First-principles data

formula & system & functional & remark & result \\
\hline
adsorbed O$_{3}$ on the rhodium (211) surface already bearing 1.7 methylcyclopentadienyl groups per square nanometer & 1.78 nm² cell & RPBE//rev-vdW-DF2 & the same calculation in rev-vdW-DF2 missed its lab check on clean surfaces; an adsorbed state may be short-lived; it may split as it lands; the layer has a lower arrangement that the search missed & ΔE$_{ads}$ (negative for stable adsorption) -2.63 eV \\
Zr(NMe2)4 adsorbed on bare monoclinic HfO2(001) & coverage 0.95 per nm², intact & HSE06-D3//r²SCAN+rVV10 & not checked against measurements; partly dissociated, with a bond stretched by over 18%; the clean slab may have lower forms & binding energy to the surface (negative if bound) -5.26 eV \\
Sc(Me-amd)Cp2 adsorbed on Al/Sc-terminated Al3Sc(111) precovered with 15.3 Al per nm² & 2.03 nm² cell, Me-amd: N,N'-dimethylacetamidinate & r²SCAN+rVV10//rev-vdW-DF2 & the same calculation in rev-vdW-DF2 missed its lab check on clean surfaces; the surface itself rearranges; the layer rearranges into a higher form than its reference, and a lower one may exist & ΔE$_{ads}$ (negative for stable adsorption) -0.81 eV \\
BCl3 adsorbed on Ge(111), with one Cl on each top Ge atom & coverage 0.80 per nm², intact & r²SCAN+rVV10 & not checked against measurements & binding energy to the surface (negative if bound) -0.28 eV \\
HfCp(NMe2)3 adsorbed on GaN(0001), with NH2 on three in four of the top Ga atoms and NH3 on the rest & coverage 0.95 per nm², intact & RPBE-D3//r²SCAN+rVV10 & not checked against measurements; the slab has an unscreened polarization field & binding energy to the surface (negative if bound) -0.74 eV \\
SiH$_{3}$(NiPr$_{2}$) on C-type (bixbyite) Y$_{2}$O$_{3}$(111) after fluorination to 3.1 bridging F per square nanometre & coverage 0.52 per nm², intact & HSE06-D3//r²SCAN+rVV10 & not checked against measurements & binding energy to the surface (negative if bound) -1.60 eV \\
Mo(CO)6 adsorbed on hydroxylated wurtzite ZnO(0001), with 5.6 bridging OH per nm² & coverage 0.92 per nm², intact & r²SCAN+rVV10 & not checked against measurements; the slab has an unscreened polarization field; a bond of the surface opens & binding energy to the surface (negative if bound) -1.51 eV \\
O$_{3}$ adsorbed on α-quartz SiO$_{2}$(10-10) with 7.6 vicinal silanols per nm² & coverage 0.76 per nm², intact & HSE06-D3//r²SCAN+rVV10 & the same calculation in r2SCAN+rVV10 missed its lab check & binding energy to the surface (negative if bound) -0.16 eV \\
AlH(CH$_{3}$)$_{2}$/Al-terminated Al$_{3}$Ti(110) with an I precoverage of 6.4 nm⁻² & 1.4 nm² cell & optB88-vdW//rev-vdW-DF2 & the same calculation in rev-vdW-DF2 missed its lab check on clean surfaces; the surface itself rearranges; the layer rearranges into a lower form than its reference; an adsorbed state may be short-lived; the layer has a lower arrangement that the search missed & ΔE$_{ads}$ (negative for stable adsorption) -1.05 eV \\
iPr-dad adsorbed on Ni/Si-terminated NiSi(010) (axes b < a < c) & iPr-dad: 1,4-diisopropyl-1,4-diazabutadiene & r²SCAN+rVV10//rev-vdW-DF2 & the same calculation in rev-vdW-DF2 missed its lab check & ΔE$_{ads}$ (negative for stable adsorption) -3.74 eV; ΔE$_{f}$ (vs. CH$_{4}$(g), NH$_{3}$(g), H$_{2}$(g)) 5.66 eV \\
MoO2(acac)2 adsorbed on Mo(110) precovered with 1.7 acac per nm² & 1.75 nm² cell, acac: acetylacetonate & r²SCAN+rVV10//rev-vdW-DF2 & the same calculation in rev-vdW-DF2 missed its lab check on clean surfaces; the search may have missed a lower arrangement of the layer & ΔE$_{ads}$ (negative for stable adsorption) -6.17 eV \\
clean monoclinic ZrO$_{2}$(-111) substrate after HCHO adsorption & coverage 0.75 per nm², intact & rev-vdW-DF2//r²SCAN+rVV10 & a bond of the surface opens & binding energy to the surface (negative if bound) -1.61 eV \\
Al(hfac)(CH3)2 adsorbed on Al/Cu-terminated η2-CuAl(001) (axes b < c < a) & hfac: hexafluoroacetylacetonate & r²SCAN+rVV10//rev-vdW-DF2 & the same calculation in rev-vdW-DF2 missed its lab check & ΔE$_{ads}$ (negative for stable adsorption) -3.05 eV; ΔE$_{form}$, energy zero set by solid Al and CH$_{4}$, H$_{2}$O, HF and H$_{2}$ gases 6.91 eV \\
Ru(Me-amd)2(CO)2 adsorbed on Ru(0001) precovered with 1.9 Me-amd per nm² & 1.59 nm² cell, Me-amd: N,N'-dimethylacetamidinate & RPBE//rev-vdW-DF2 & the same calculation in rev-vdW-DF2 missed its lab check on clean surfaces & ΔE$_{ads}$ (negative for stable adsorption) 1.78 eV; change in adsorbate binding energy from the clean surface (positive = weakened, negative = strengthened) 2.57 eV \\
MoCl$_{4}$* on Si-terminated Mo$_{3}$Si(110) precovered with 8.9 Si*/nm² & 1.35 nm² cell & rev-vdW-DF2 & this method missed its lab check on clean surfaces & ΔE$_{ads}$ (negative for stable adsorption) -2.28 eV \\
SiH2(NHtBu)2 adsorbed on bare MgO(100) & coverage 0.71 per nm², intact & r²SCAN+rVV10 & not checked against measurements & binding energy to the surface (negative if bound) -1.74 eV \\
CF/anatase-TiO$_{2}$(101), clean surface & coverage 0.86 per nm², intact & RPBE-D3//r²SCAN+rVV10 & not checked against measurements; a self-trapped state could be lower; the gap nearly closes, so it's sensitive to the cell and method; at best metastable, as a reacted form is lower in r2SCAN+rVV10; a bond of the surface opens & binding energy to the surface (negative if bound) -2.85 eV \\
Ir(hfac)(CO)2 adsorbed on Ir(111) precovered with 23.0 B per nm² & 1.61 nm² cell, hfac: hexafluoroacetylacetonate & RPBE//rev-vdW-DF2 & the same calculation in rev-vdW-DF2 missed its lab check on clean surfaces; the surface itself rearranges; the layer rearranges into a higher form than its reference, and a lower one may exist; the layer has a lower arrangement that the search missed; the search may have missed a lower arrangement of the layer & ΔE$_{ads}$ (negative for stable adsorption) -0.87 eV; change in adsorbate binding energy from the clean surface (positive = weakened, negative = strengthened) -0.80 eV \\
WOCl$_{3}$_ad on the Si-terminated (112) facet of tetragonal WSi$_{2}$ in the presence of 14.5 preadsorbed silicon atoms per nm² & 1.24 nm² cell & optB88-vdW//rev-vdW-DF2 & the same calculation in rev-vdW-DF2 missed its lab check on clean surfaces; the surface itself rearranges; the layer rearranges into a lower form than its reference; the search may have missed a lower arrangement of the layer & ΔE$_{ads}$ (negative for stable adsorption) -2.63 eV \\
SiH$_{2}$Cl$_{2}$/GaP(110) adsorption system with a bare substrate & coverage 0.80 per nm², intact & HSE06-D3//r²SCAN+rVV10 & the same calculation in r2SCAN+rVV10 missed its lab check; at best metastable, as a reacted form is lower in r2SCAN+rVV10 & binding energy to the surface (negative if bound) -0.71 eV \\
Hf(NEtMe)4 adsorbed on bare Ta(110) & coverage 0.81 per nm², intact & r²SCAN+rVV10 & this method missed its lab check & binding energy to the surface (negative if bound) -3.45 eV \\
PH$_{3}$ on clean Ag(111) & coverage 0.87 per nm², intact & rev-vdW-DF2 & the same calculation in r2SCAN+rVV10 missed its lab check & binding energy to the surface (negative if bound) -0.51 eV \\
Al(MeCp)I2 adsorbed on Al-terminated D023-ZrAl3(110) & - & r²SCAN+rVV10//rev-vdW-DF2 & the same calculation in rev-vdW-DF2 missed its lab check; some starts fell apart, so it may be short-lived & ΔE$_{ads}$ (negative for stable adsorption) -2.45 eV; E$_{f}$ (vs. Al(s), CH$_{4}$(g), HI(g), H$_{2}$(g)) 2.52 eV \\
SiH3 adsorbed on Si(111), with one H on each top Si atom & coverage 0.87 per nm², intact & ωB97M-V//r²SCAN+rVV10 & not checked against measurements; at best metastable, as a reacted form is lower in r2SCAN+rVV10 & binding energy to the surface (negative if bound) -0.24 eV \\
aniline/Cu(110) (clean surface) & coverage 0.93 per nm², intact & rev-vdW-DF2 & the same calculation in r2SCAN+rVV10 missed its lab check & binding energy to the surface (negative if bound) -1.29 eV \\
acetylacetone (enol) adsorbed on bare β-Si3N4(10-10) & coverage 0.76 per nm², intact & HSE06-D3//r²SCAN+rVV10 & not checked against measurements; at best metastable, as a reacted form is lower in r2SCAN+rVV10; a bond of the surface opens & binding energy to the surface (negative if bound) -3.04 eV \\
Al(CH$_{3}$)Cl$_{2}$/NiAl(100) (Al-terminated) & - & r²SCAN+rVV10//rev-vdW-DF2 & the same calculation in rev-vdW-DF2 missed its lab check & ΔE$_{ads}$ (negative for stable adsorption) -2.75 eV; E$_{f}$ (vs. Al(s), CH$_{4}$(g), HCl(g), H$_{2}$(g)) -4.30 eV \\
SiH3N(CH3)2 adsorbed on Si-terminated C54-TiSi2(111) precovered with 8.8 CH3 per nm² & 1.36 nm² cell & optB88-vdW//rev-vdW-DF2 & the same calculation in rev-vdW-DF2 missed its lab check on clean surfaces; the surface itself rearranges; an adsorbed state may be short-lived; it may split as it lands; may include a further rebuilding of the surface & ΔE$_{ads}$ (negative for stable adsorption) -0.48 eV \\
EtSH adsorbed on bare tetragonal W2N(001), of the β-Mo2N type & coverage 0.68 per nm², intact & r²SCAN+rVV10 & this method missed its lab check; the surface is metastable, as it has a lower form; at best metastable, as a reacted form is lower in r2SCAN+rVV10 & binding energy to the surface (negative if bound) -1.64 eV \\
SiH$_{3}$Cl adsorbed on the silicon-terminated (112) face of tetragonal MoSi$_{2}$ already covered with 8.1 chlorine atoms per square nanometer & 1.24 nm² cell & r²SCAN+rVV10//rev-vdW-DF2 & the same calculation in rev-vdW-DF2 missed its lab check on clean surfaces; the surface itself rearranges; the layer has a lower arrangement that the search missed; may include a further rebuilding of the surface & ΔE$_{ads}$ (negative for stable adsorption) -0.35 eV; change in adsorbate binding energy from the clean surface (positive = weakened, negative = strengthened) 0.00 eV \\
TaCp(CO)4 adsorbed on N-terminated ε-TaN(10-11) & - & r²SCAN+rVV10//rev-vdW-DF2 & the same calculation in rev-vdW-DF2 missed its lab check & ΔE$_{ads}$ (negative for stable adsorption) -4.39 eV; E$_{f}$ (vs. Ta(s), CH$_{4}$(g), H$_{2}$O(g), H$_{2}$(g)) 10.43 eV \\
MoCl5 adsorbed on bare bixbyite In2O3(111) & coverage 0.56 per nm², intact & rev-vdW-DF2//r²SCAN+rVV10 & not checked against measurements; partly dissociated, with a bond stretched by over 18%; at best metastable, as a reacted form is lower in r2SCAN+rVV10; a bond of the surface opens & binding energy to the surface (negative if bound) -2.51 eV \\